Calculated properties

With ωB97M-V//r2SCAN+rVV10, we obtain for the reaction NiH* + F* + SiH4(g) → NiH2* + SiH3F(g) at a top Ni atom (originally bonded to 5 F) on NiF2(110) (in-plane supercell area: 1.20 nm2) (remark: not checked against measurements) a ligand uptake energy (negative = exothermic) of 0.23 eV.

With HSE06-D3(BJ)//r2SCAN+rVV10, we obtain for the reaction Zr(HCOO)3* + F* + HCOOH(g) → Zr(HCOO)4* + HF(g) at a top Zr atom (originally bonded to 6 F) on β-ZrF4(-111) slab (in-plane supercell area: 1.80 nm2) (remark: not checked against measurements; a state may be metastable) a ligand uptake energy (negative = exothermic) of 0.16 eV.

Calculations on the reaction Hf(hfac)2* + F* + Hhfac(g) → Hf(hfac)3* + HF(g) at a top Hf atom (originally bonded to 6 F; already out on the surface, 6.3 Å from its lattice site) on fluorinated (-111) facet of m-HfO2 carrying 18.3 F per square nanometre (1.31 nm² supercell with the surface rebuilt) with HSE06-D3(BJ)//r2SCAN+rVV10 (remark: not checked against measurements; crowded by its periodic images; the surface has many rebuilt forms, and lower ones may exist; the surface is metastable, as it has a lower form) yield a ligand uptake energy (negative = exothermic) of 0.69 eV.

Calculations on the reaction Al(N2H4)* + N2H4(g) → Al(N2H4)2* at a top Al atom (originally bonded to 5 F) on α-AlF3(01-12) at its fivefold site (1.92 nm² cell) with r2SCAN+rVV10 (remark: not checked against measurements; a state may be metastable) yield a ligand uptake energy (negative = exothermic) of -0.95 eV.

With RPBE//r2SCAN+rVV10, we obtain for the reaction Hf(NMe2)* + F* + HNMe2(g) → Hf(NMe2)2* + HF(g) at a top Hf atom (originally bonded to 6 F) on amorphous HfOF2 (1.39 nm² cell) (remark: not checked against measurements; one site of one small amorphous model) a ligand uptake energy (negative = exothermic) of 1.72 eV.

Calculations on the reaction Si(OCH3)* + CH3OH(g) → Si(OCH3)2* + H* (on O) at a top Si atom (originally bonded to 4 O) on amorphous SiO2 presenting 1.4 free OH per nm² (in-plane supercell area: 1.45 nm2) with rev-vdW-DF2//r2SCAN+rVV10 (remark: not checked against measurements; a state may be metastable; another Si also takes a fifth neighbour, which the equation doesn't show; one patch of a glass that a learned potential made; the site is in a strained three-membered ring; the surface is metastable, as it has a lower form) yield a ligand uptake energy (negative = exothermic) of -0.96 eV.

With HSE06-D3(BJ)//r2SCAN+rVV10, we obtain for the reaction Hf(C2H5)3* + F* + C2H6(g) → Hf(C2H5)4* + HF(g) at the added Hf atom (originally bonded to 6 F) on HfF4(100) with one added HfF4 unit (1.52 nm² cell) (remark: not checked against measurements) a ligand uptake energy (negative = exothermic) of 3.02 eV.

With ωB97M-V//r2SCAN+rVV10, we obtain for the reaction Ga(NMe2)2* + F* + HNMe2(g) → Ga(NMe2)3* + HF(g) at a top Ga atom (originally bonded to 6 F) on hexacoordinate site on the (01-12) face of GaF3 (in-plane supercell area: 2.01 nm2) (remark: not checked against measurements; a state may be metastable) a ligand uptake energy (negative = exothermic) of 0.08 eV.